Formula; Space group; System; Functional; Reaction energy for hydrolysis to H2Se [eV per H₂O]
Cd3ZnSe4; I-42m, no. 121; anion: Se; r2SCAN+rVV10; 0.48